DFT-r2SCAN run on W2MoSi6 (C222), (001) surface, 6.6 Å film finished: work function φ = 4.3 eV
DFT-r2SCAN run on (100)-oriented alpha-PbO2-type SnO2 surface, 9.6 Å thick finished: VBM depth below vacuum = 8.3 eV [measured: SnO2 (P42/mnm): ionisation energy 8.6 eV]
DFT-PBE run on (11-20)-oriented EuGe2 surface (P6/mmm, No. 191), 4.4 Å thick (remark: doubtful) finished: average DOS within approximately ±0.2 eV of the Fermi level = 1.196 states/eV per atom, spin polarisation near the Fermi level = 54.50 %
SevenNet-0+D3(BJ) (machine-learned potential) run on ordered Ge1.5Si1.5N4 (Pm, No. 6), substitutional sulfur impurity at the nitrogen site (site 3 of 8), substituted fraction x = 1/16 finished: ΔE_sub = 2.7 eV
PBEsol+D3(BJ) run on (100)-oriented KCuS2 surface (Cmcm, No. 63), 10.8 Å thick finished: theoretical Eg^dir = 0.372 eV
DFT-PBE run on ordered AlAs0.5Sb0.5 (R3m, No. 160) (remark: doubtful: it includes the strain energy of another functional's geometry) finished: heat of formation = -0.3 eV/atom
r2SCAN+rVV10 run on TaRuCoAl (P4mm, No. 99) finished: average DOS within approximately ±0.4 eV of the Fermi level = 0.551 states/eV per atom
PBE+D3(BJ) run on ordered GaSe0.5S0.5 (P-3m1, No. 164), two-dimensional structure, number of layers: 2 finished: CBM depth below vacuum = 4.0 eV
DFT-r2SCAN run on (010)-oriented Mg2Cu surface (Fddd, No. 70), 8.9 Å thick finished: average nearest-neighbor distance ⟨dNN⟩ = 2.592 Å, distance between the top and bottom atomic planes of the slab = 8.180 Å, separation of the closest pair of atoms = 2.493 Å
DFT-PBE run on ordered Hf0.5Ti0.5S2 (Pc, No. 7), neutral hafnium antisite on the titanium site, calculated in a cell of 24 atoms finished: theoretical largest gap near EF = 0.643 eV, theoretical occupied-unoccupied gap = 0.643 eV
PBE+D3(BJ) run on ordered W0.5Mo0.5STe (P3m1, No. 156), substitutional bismuth impurity at the tungsten site, substituted fraction x = 1/4 finished: unit cell dimension a = 3.383 Å, length of lattice vector c = 13.00 Å, ⟨dNN⟩ (dopant site, 6-fold coordination) = 2.865 Å, relative change in volume per atom = 4.191 %
DFT-PBEsol run on (10-10)-oriented hcp Cu surface (P63/mmc, No. 194), 6.6 Å thick finished: average nearest-neighbor distance ⟨dNN⟩ = 2.469 Å, distance between the top and bottom atomic planes of the slab = 4.903 Å, separation of the closest pair of atoms = 2.457 Å